| formula | space group | system | theory | result | experiment |
|---|---|---|---|---|---|
| KMg4Sb3 | R-3m | - | HSE | computed bandgap energy 1.17 eV | - |
| SrThZn4Si4 | P4/mmm | - | r²SCAN+rVV10 | volumetric mass density 6.27 g/cc; signed distance to the hull of all other phases (positive above) 55 meV/atom; E_coh per atom 3.78 eV atom⁻¹; D(E_F) 0.35 per eV per atom | - |
| NdAlTeO6 | P312 | - | r²SCAN+rVV10 | bulk modulus B 162 GPa | - |
| SbTeI | P3m1 | - | r²SCAN+rVV10 | volumetric mass density 5.72 g/cc; signed distance to the hull of all other phases (positive above) -28 meV/atom; E_coh per atom 2.51 eV atom⁻¹ | SbTeI (orthorhombic): density 5.96 g/cm³ (X-ray density) |
| Ni2ZrAl | Fm-3m | - | GGA-PBEsol | logarithmically averaged phonon energy ħω_log 9.6 meV; clean-limit London penetration depth 61 nm; clean-limit coherence length 47 nm; relative spread of the superconducting gap Δ_k across the Fermi surface 42 %; twice the first moment of the Eliashberg function α²F(ω) 153 meV² | - |
| Cu3Co2W2O11 | P-1 | - | r²SCAN+U | net magnetic moment μ 0.00 μB per atom | - |
| Rb3GdV2O8 | P-3m1 | - | GGA-PBE | volume 18.5 Å³ per atom | - |
| PdVAsO6 | P312 | - | r²SCAN+U | largest site-resolved magnetic moment 1.25 Bohr magnetons; magnetic polarization J 0.00 T; energy of the lowest non-ferromagnetic order relative to the ferromagnetic state -40 meV per magnetic atom | - |
| CaPb2WO6 | R3 | - | HSE | computed lowest direct bandgap 4.00 eV | - |
| HfNi3Au2 | Cc | non-spin-polarized | r²SCAN | bulk modulus B 196 GPa | - |
| CsPaS3 | P63/mmc | - | r²SCAN | volume 32.5 Å³ per atom | - |
| A15 Mo3Be | - | - | r²SCAN | net magnetic moment μ 0.00 μB per atom | - |